First-principles data

wurtzite aluminum nitride, C$_{N}$, charge +5, C relaxed off the site, like an interstitial beside a vacancy by HSE06 (remark: the force constants are rough) -> on-site force constant of C along the softest direction 4.0 eV/Å², on-site IFC of C (intermediate axis) 6.6 eV/Å², on-site IFC of C (stiffest axis) 103 eV/Å²